Computed values

## CsAcTiS₄ (cesium actinium titanium sulfide) (space group P2₁/m, #11)
r2SCAN+rVV10 results
energy offset between the first and second valence bands: 0.02 eV

## RbKCl₂F₂ (space group I4mm, #107)
r2SCAN results
energy offset between the first and second valence bands: 0.00 eV

## YZn₃As₃ (yttrium zinc arsenide) (space group Pnma, #62)
r2SCAN results
energy offset between the first and second valence bands: 0.01 eV

## YAlF₆ (yttrium aluminum fluoride) (space group Fm3̄m, #225)
r2SCAN results
energy offset between the first and second valence bands: 0.00 eV

## Na₃YSc₂Te₆ (sodium yttrium scandium telluride) (space group C2/m, #12)
r2SCAN+rVV10 results
energy offset between the first and second valence bands: 0.00 eV

## Pb3Se2Cl2 (space group C2/m)
r2SCAN+rVV10 results
energy offset between the first and second valence bands: 0.61 eV

## Cd(NH3)2Cl2 (space group C2/m)
r2SCAN+rVV10 results
energy offset between the first and second valence bands: 0.36 eV

## Rb₂BiInTe₄ (rubidium bismuth indium telluride) (space group I4̄2m, #121)
r2SCAN+rVV10 results
energy offset between the first and second valence bands: 0.76 eV

## C₁₅H₁₂F₂N₄O (space group P1̄, #2)
r2SCAN+rVV10 results
energy offset between the first and second valence bands: 0.06 eV

## 2H-WTe₂ (space group P6₃/mmc, #194)
r2SCAN+rVV10 results
energy offset between the first and second valence bands: 0.11 eV

## Na₂Pt(OH)₆ (space group P3̄, #147)
r2SCAN+rVV10 results
energy offset between the first and second valence bands: 0.22 eV

## GaSb (gallium antimonide) (space group P4₂/mnm, #136)
r2SCAN+rVV10 results
energy offset between the first and second valence bands: 0.00 eV